Computed values

Au₂CrInO₄ (space group C2/m, No. 12) by HSE (remark: not the ground state) -> largest atomic spin magnetic moment 2.909 Bohr magnetons
Mg₂Sb₂O₇ (space group C2/m, No. 12) by MACE-MPA-0 (machine-learned potential) -> average volume per atom 14.1 A^3/atom
Sr2SeH2 (space group I4/mmm), +4.5% shear strain between [110] and [001] by GGA-PBEsol -> lowest zone-center optical phonon frequency (negative if imaginary) 88.84 1/cm, ε_∞ (isotropic average) 5.238, n_∞ (orientational average) 2.289
ScPd₆Sb (space group P4/mmm, No. 123) by PET-OMAD-S (machine-learned potential) -> K_0 160 GPa
CaAlAg4 (space group F-43m) by GGA-PBEsol (remark: without LO-TO splitting) -> top zone-centre optical mode 254 1/cm
NbInSn (space group Cmcm), on the lattice of ZrInSn by GGA-PBEsol -> lowest zone-center optical phonon frequency (negative if imaginary) 54.19 1/cm
PbHfSe₃ (space group P1̄, No. 2) by r²SCAN -> ΔE_f -1.08 eV per atom
ordered ZnS₀.₇₅Se₀.₂₅ (space group Pmm2, No. 25) by DD-RSH-CAM -> theoretical minimum vertical band gap 3.554 eV
Sn₃Si₂Ge₄C₃ (space group Cm, No. 8) by r²SCAN -> average volume per atom 18.8 A^3/atom
CdRhPdZn (space group F4̄3m, No. 216), lattice fixed to that of MgRhPdZn by PET-MAD-S 1.6 (machine-learned potential) (remark: without LO-TO splitting) -> top zone-centre optical mode 225 1/cm
Cs₃RbTeHI (space group I4mm, No. 107) by r²SCAN -> conduction-band effective mass 0.39 mₑ
Ir3Cu (space group Pmmm) by PET-OMAD-S (machine-learned potential) -> shear modulus (VRH average) 158.5 GPa, E_VRH 403.8 GPa, Poisson's ratio (Hill) 0.274, longitudinal wave speed c_L in a polycrystal 5.078 km/s, polycrystalline transverse sound velocity 2.835 km/s, elastic-constant Debye temperature T_D 394.9 K